Computed values

Ca3NbVO8 (Cm) by vdW-DF-C09 (remark: doubtful: the cell and its end members may not have kept one structure) => mixing energy relative to Ca3V2O8 and Ca3Nb2O8 in the C2/m structure 13.69 meV atom⁻¹